{"compound": "BaNiSn2", "space_group": "Cmcm", "method": "r²SCAN", "DOS near EF (about ±0.2 eV) [states/eV per atom]": 0.573, "GH [GPa]": 32.26, "Hill Young's modulus EH [GPa]": 81.73, "νH": 0.267, "aggregate compressional wave velocity VP [km/s]": 3.845, "polycrystalline shear wave velocity [km/s]": 2.169}